DFT results

MACE-MPA-0 (machine-learned potential) gives TaNb3Mo3Pt in Pmmm a transverse acoustic velocity vT in polycrystalline form of 2.647 km s⁻¹ and an elastic Debye temperature θD of 345.1 K.